PBEsol run on PtAl4 [I4/m] finished: crystallographic density Dx = 6.655 g/cm³, average nearest-neighbor distance = 2.724 angstrom, unit-cell edge length a = 6.187 angstrom, cell length c = 3.950 angstrom, mean Pt-site bond distance (CN = 12) = 2.772 angstrom
r2SCAN run on TaVW2 [Pmmm] finished: crystallographic density Dx = 15.78 g/cm³, average nearest-neighbor distance = 2.733 angstrom, unit-cell edge length a = 3.161 angstrom, unit-cell parameter b = 4.459 angstrom, cell length c = 4.476 angstrom, mean V-site bond distance (CN = 8) = 2.736 angstrom
r2SCAN run on SiSn [Cm] finished: crystallographic density Dx = 4.540 g/cm³, average nearest-neighbor distance = 2.492 angstrom, unit-cell edge length a = 14.03 angstrom, unit-cell parameter b = 4.207 angstrom, cell length c = 6.018 angstrom, β (conventional cell) = 115.0 degrees
PBEsol run on AuCoSn8 [C222] finished: crystallographic density Dx = 8.673 g/cm³, average nearest-neighbor distance = 2.684 angstrom, unit-cell edge length a = 6.401 angstrom, unit-cell parameter b = 11.30 angstrom, cell length c = 6.383 angstrom, mean Co-site bond distance (CN = 8) = 2.667 angstrom
PBEsol run on rock-salt SnSe [Fm-3m], -0.75% uniaxial strain along [001] finished: crystallographic density Dx = 6.313 g/cm³, average nearest-neighbor distance = 2.947 angstrom, minimum first-shell distance around Sn = 2.947 angstrom, maximum distance from Sn to its first-shell neighbors = 2.970 angstrom, average lateral strain = 0.053 %; vs observed: unstrained SnSe (Pnma): density 6.18 g/cm³ (theoretical (fully dense) density)
PBEsol run on SrF2 [Pnma] finished: crystallographic density Dx = 4.802 g/cm³, average nearest-neighbor distance = 2.447 angstrom, unit-cell edge length a = 6.251 angstrom, unit-cell parameter b = 3.768 angstrom, cell length c = 7.378 angstrom, mean Sr-site bond distance (CN = 7) = 2.484 angstrom; vs observed: SrF2 (fluorite, Fm-3m): density 4.24 g/cm³
PBEsol run on Zn2TeSe [P-6m2] finished: crystallographic density Dx = 4.866 g/cm³, average nearest-neighbor distance = 2.470 angstrom, unit-cell edge length a = 4.193 angstrom, cell length c = 22.68 angstrom, mean radius of the first coordination shell around the zinc site = 2.552 angstrom
PBEsol run on Mg2HfO4 [Imma] finished: crystallographic density Dx = 5.880 g/cm³, average nearest-neighbor distance = 2.033 angstrom, unit-cell edge length a = 6.047 angstrom, cell length c = 8.676 angstrom
PBE run on cubic perovskite BiFeO3 finished: crystallographic density Dx = 9.047 g/cm³, average nearest-neighbor distance = 2.089 angstrom, unit-cell edge length a = 3.858 angstrom, shortest Bi–X distance (X any atom) = 2.728 angstrom; vs observed: BiFeO3 (R3c): density 8.4 g/cm³
rev-vdW-DF2 run on MoPtSe2Te2 [P3m1] finished: crystallographic density Dx = 8.165 g/cm³, average nearest-neighbor distance = 2.615 angstrom, unit-cell edge length a = 3.693 angstrom, cell length c = 12.12 angstrom, mean Mo-site bond distance (CN = 6) = 2.688 angstrom
rVV10 run on WCr3O12 [Pm] finished: crystallographic density Dx = 4.532 g/cm³, average nearest-neighbor distance = 1.689 angstrom, unit-cell edge length a = 4.110 angstrom, unit-cell parameter b = 3.524 angstrom, cell length c = 13.45 angstrom, β (conventional cell) = 90.24 degrees
PBE run on Ba3WSe6 [Fm-3m] finished: crystallographic density Dx = 5.312 g/cm³, average nearest-neighbor distance = 2.833 angstrom, unit-cell edge length a = 11.02 angstrom, mean radius of the first coordination shell around the selenium site = 2.503 angstrom
PBEsol run on Na2TaNbO6 [P4/m] finished: crystallographic density Dx = 5.804 g/cm³, average nearest-neighbor distance = 2.083 angstrom, unit-cell edge length a = 5.484 angstrom, cell length c = 3.956 angstrom, mean Na-site bond distance (CN = 4) = 2.509 angstrom
PBEsol run on WTe2 [Pa-3] finished: crystallographic density Dx = 10.16 g/cm³, average nearest-neighbor distance = 2.712 angstrom, unit-cell edge length a = 6.595 angstrom, mean W-site bond distance (CN = 6) = 2.712 angstrom; vs observed: WTe2 (orthorhombic, Pmn21): density 9.51 g/cm³
LDA run on CuO [F-43m], at 1 GPa finished: crystallographic density Dx = 6.228 g/cm³, average nearest-neighbor distance = 1.903 angstrom, shortest Cu–X distance (X any atom) = 1.903 angstrom; vs observed: CuO (monoclinic, C2/c) at ambient pressure: density 6.45 g/cm³ (293 K)
PBE run on FePtNi2 [P2/m] finished: crystallographic density Dx = 12.16 g/cm³, average nearest-neighbor distance = 2.591 angstrom, unit-cell edge length a = 4.456 angstrom, unit-cell parameter b = 2.658 angstrom, cell length c = 4.496 angstrom, β (conventional cell) = 109.3 degrees
PBEsol run on rock-salt AgI, -0.8% biaxial strain in the (001) plane finished: crystallographic density Dx = 7.339 g/cm³, average nearest-neighbor distance = 2.968 angstrom, minimum first-shell distance around I = 2.968 angstrom, maximum distance from I to its first-shell neighbors = 3.014 angstrom, out-of-plane strain normal to (001) = 0.739 %; vs observed: unstrained AgI (cubic): density 5.683 g/cm³ (303 K)
PBE+D3(BJ) run on BiCl3 [C2/m] finished: crystallographic density Dx = 4.170 g/cm³, average nearest-neighbor distance = 2.738 angstrom, unit-cell edge length a = 6.974 angstrom, unit-cell parameter b = 12.05 angstrom, cell length c = 6.405 angstrom, β (conventional cell) = 111.1 degrees; vs observed: BiCl3 (Pna21): density 4.75 g/cm³ (given as specific gravity)
PBEsol run on AuSbS2 [P3m1] finished: crystallographic density Dx = 6.303 g/cm³, average nearest-neighbor distance = 2.443 angstrom, unit-cell edge length a = 4.458 angstrom, cell length c = 5.861 angstrom, mean Sb-site bond distance (CN = 4) = 2.562 angstrom
rev-vdW-DF2 run on CuBiH4 [Cmmm] finished: crystallographic density Dx = 6.733 g/cm³, average nearest-neighbor distance = 1.781 angstrom, unit-cell edge length a = 6.365 angstrom, unit-cell parameter b = 7.041 angstrom, cell length c = 3.044 angstrom, mean Bi-site bond distance (CN = 2) = 2.170 angstrom
PBEsol run on Au4SrP2 [R-3m] finished: crystallographic density Dx = 11.57 g/cm³, average nearest-neighbor distance = 2.633 angstrom, unit-cell edge length a = 4.395 angstrom, cell length c = 24.12 angstrom, mean radius of the first coordination shell around the gold site = 2.802 angstrom
LDA run on Y6AlC2Pb [P4/mmm] finished: crystallographic density Dx = 5.936 g/cm³, average nearest-neighbor distance = 2.595 angstrom, unit-cell edge length a = 4.802 angstrom, cell length c = 9.606 angstrom, mean Al-site bond distance (CN = 12) = 3.368 angstrom
PBEsol run on HfSiO4 [P21] finished: crystallographic density Dx = 7.628 g/cm³, average nearest-neighbor distance = 1.786 angstrom, unit-cell edge length a = 4.996 angstrom, unit-cell parameter b = 4.761 angstrom, cell length c = 4.996 angstrom, β (conventional cell) = 97.54 degrees; vs observed: HfSiO4 (hafnon, zircon type, I41/amd): density 6.976 g/cm³ (from X-ray cell)
PBE run on CLYC (Cs2LiYCl6), -1.6% uniaxial strain along [001] finished: crystallographic density Dx = 3.202 g/cm³, average nearest-neighbor distance = 2.844 angstrom, minimum first-shell distance around Cl = 2.581 angstrom, maximum distance from Cl to its first-shell neighbors = 2.694 angstrom, average lateral strain = 0.639 %; vs observed: unstrained Cs2LiYCl6 (Fm-3m): density 3.31 g/cm³
PBE run on SnSiO4 [P-6m2] finished: crystallographic density Dx = 2.558 g/cm³, average nearest-neighbor distance = 1.696 angstrom, unit-cell edge length a = 5.784 angstrom, cell length c = 9.447 angstrom, mean Sn-site bond distance (CN = 4) = 1.922 angstrom
PBE run on GeSi7C8 [R3m] finished: crystallographic density Dx = 3.542 g/cm³, average nearest-neighbor distance = 1.901 angstrom, unit-cell edge length a = 3.115 angstrom, cell length c = 61.14 angstrom, mean Ge-site bond distance (CN = 4) = 1.952 angstrom
PBEsol run on CdCO3 [Pnma] finished: crystallographic density Dx = 5.300 g/cm³, average nearest-neighbor distance = 1.495 angstrom, unit-cell edge length a = 5.747 angstrom, unit-cell parameter b = 5.101 angstrom, cell length c = 7.371 angstrom, mean Cd-site bond distance (CN = 12) = 2.599 angstrom; vs observed: CdCO3 (otavite, R-3c): density 5.03 g/cm³
PBE run on Fe5Ni3Pt2 [R-3m] finished: crystallographic density Dx = 10.92 g/cm³, average nearest-neighbor distance = 2.464 angstrom, unit-cell edge length a = 4.173 angstrom, cell length c = 25.57 angstrom, mean Ni-site bond distance (CN = 8) = 2.525 angstrom
LDA run on Pb2GeSi [R3m] finished: crystallographic density Dx = 8.013 g/cm³, average nearest-neighbor distance = 2.544 angstrom, unit-cell edge length a = 3.646 angstrom, cell length c = 27.82 angstrom, mean Pb-site bond distance (CN = 4) = 3.301 angstrom
PBEsol run on Ba2HfZrP4 [P4mm] finished: crystallographic density Dx = 5.035 g/cm³, average nearest-neighbor distance = 2.622 angstrom, unit-cell edge length a = 4.861 angstrom, cell length c = 9.326 angstrom, mean radius of the first coordination shell around the phosphorus site = 2.520 angstrom
PBE run on CuAlO2 [P4/mmm], at 12 GPa finished: crystallographic density Dx = 5.129 g/cm³, average nearest-neighbor distance = 1.934 angstrom, mean Al-site bond distance (CN = 8) = 2.378 angstrom; vs observed: CuAlO2 (rhombohedral, R-3m) at ambient pressure: density 5.104 g/cm³ (X-ray)
PBE run on SrBaTi2O6 [P4/mmm] finished: crystallographic density Dx = 5.462 g/cm³, average nearest-neighbor distance = 2.146 angstrom, unit-cell edge length a = 3.987 angstrom, cell length c = 7.970 angstrom, mean Ti-site bond distance (CN = 6) = 1.993 angstrom